Computed values

* gaseous GaFI2, name: fluorodiiodogallium: B2GP-PLYP-D3(BJ)//ωB97X-D3(BJ) vertical ionization energy 10.00 eV
* gaseous TaClBr2, name: dibromochlorotantalum: B2GP-PLYP-D3(BJ)//ωB97X-D3(BJ) (remark: not checked against measurements; a ground state's spin is unsure) vertical ionization energy 7.42 eV, adiabatic ionisation potential (AIP) 7.20 eV, EA_vert 1.31 eV, electron affinity E(optimized neutral) − E(optimized anion) 1.50 eV
* gaseous HfOF, name: fluorooxohafnium: PBE0-D3(BJ)//ωB97X-D3(BJ) (remark: not checked against measurements) vertical ionization energy 7.99 eV, adiabatic ionisation potential (AIP) 7.85 eV, EA_vert 1.72 eV, electron affinity E(optimized neutral) − E(optimized anion) 1.72 eV, E(neutral) − E(anion) at the anion's equilibrium geometry 1.82 eV
* gaseous InCl2(PH3), name: dichloro(phosphine)indium: ωB97M-V//ωB97X-D3(BJ) (remark: not checked against measurements) vertical ionization energy 8.11 eV, adiabatic ionisation potential (AIP) 6.99 eV, EA_vert 2.09 eV, electron affinity E(optimized neutral) − E(optimized anion) 3.04 eV, E(neutral) − E(anion) at the anion's equilibrium geometry 3.70 eV
* gaseous Zn(CF3)2, name: bis(trifluoromethyl)zinc: B2GP-PLYP-D3(BJ)//ωB97X-D3(BJ) vertical ionization energy 11.26 eV
* gaseous CoBr2, name: cobalt dibromide: ωB97M-V//ωB97X-D3(BJ) (remark: not checked against measurements) vertical ionization energy 10.51 eV, EA_vert 2.61 eV, electron affinity E(optimized neutral) − E(optimized anion) 2.67 eV, E(neutral) − E(anion) at the anion's equilibrium geometry 2.78 eV
* gaseous ZrCl4(NHMe2), name: tetrachloro(dimethylamine)zirconium: ωB97M-V//ωB97X-D3(BJ) (remark: not checked against measurements) vertical ionization energy 10.89 eV, IE_ad (cation made up of loosely associated fragments) 8.92 eV, EA_vert 0.85 eV, electron affinity E(optimized neutral) − E(optimized anion) 1.35 eV, E(neutral) − E(anion) at the anion's equilibrium geometry 1.68 eV
* gaseous Al(OiPr)2, name: diisopropoxoaluminium: CCSD(T)//ωB97X-D3(BJ) (remark: not checked against measurements) vertical ionization energy 7.79 eV, adiabatic ionization energy (AIE) including structural rearrangement of the cation 6.52 eV, EA_vert 1.11 eV, electron affinity E(optimized neutral) − E(optimized anion) 1.63 eV, E(neutral) − E(anion) at the anion's equilibrium geometry 2.02 eV
* gaseous SbI, name: antimony monoiodide: PBE0-D3(BJ)//ωB97X-D3(BJ) (remark: not checked against measurements) vertical ionization energy 8.02 eV, adiabatic ionisation potential (AIP) 8.02 eV, electron affinity E(optimized neutral) − E(optimized anion) 1.63 eV
* gaseous HfCl3(OSiMe3), name: trichloro(trimethylsiloxo)hafnium: B2GP-PLYP-D3(BJ)//ωB97X-D3(BJ) (remark: not checked against measurements) vertical ionization energy 10.66 eV, adiabatic ionisation potential (AIP) 9.56 eV, electron affinity E(optimized neutral) − E(optimized anion) 0.63 eV, E(neutral) − E(anion) at the anion's equilibrium geometry 2.09 eV
* gaseous GeH2Br, name: bromogermyl radical: B2GP-PLYP-D3(BJ)//ωB97X-D3(BJ) (remark: not checked against measurements) vertical ionization energy 8.74 eV, adiabatic ionisation potential (AIP) 7.81 eV, EA_vert 1.54 eV, electron affinity E(optimized neutral) − E(optimized anion) 2.34 eV, E(neutral) − E(anion) at the anion's equilibrium geometry 2.95 eV
* gaseous Si(NMe2)2, name: bis(dimethylamido)silicon: CCSD(T)//ωB97X-D3(BJ) (remark: not checked against measurements) vertical ionization energy 7.81 eV, adiabatic ionisation potential (AIP) 7.53 eV